Simulation summary

When diffusion of the pair of substitutional Si and a vacancy on Ta sites along the (10-12) twin boundary in WC-type TaN is calculated with DFT (PBEsol) (remark: not checked against measurements; not relaxed in its magnetic state), the lowest activation energy for migration along the boundary minus that in the bulk is -0.37 eV and the migration barrier in the easiest direction minus the bulk's, plus the segregation energy is -1.22 eV. When diffusion of the interstitial C along the coincidence interface of Si-terminated CoSi2(111) with Si-terminated 3C-SiC(111) (matched at 9:13 surface cells, rotated by 13.9°, SiC strained by 1.5% and 1.5%) is calculated with r2SCAN meta-GGA (remark: this method missed its lab check; an idealized interface; the defect's lowest form includes an antisite, and might come apart; some host atoms leave their sites in the lowest form), the lowest activation energy for migration along the boundary minus that in the bulk is 1.58 eV and the migration barrier in the easiest direction minus the bulk's, plus the segregation energy is -0.42 eV. We ran DFT (PBEsol) on diffusion of the interstitial C along the coincidence interface of Si-terminated CoSi2(111) with N-terminated WC-type TaN(0001) (commensurate 7:12 interface supercell, rotated 10.9°, TaN strained -2.2%/-2.2%) (remark: the same calculation in r2SCAN missed its lab check; an idealized interface; the defect's lowest form includes an antisite, and might come apart; some host atoms leave their sites in the lowest form; a lower structure may exist; the clean interface may be only metastable) and found that its lowest activation energy for migration along the boundary minus that in the bulk is 1.45 eV and its migration barrier in the easiest direction minus the bulk's, plus the segregation energy is -0.81 eV.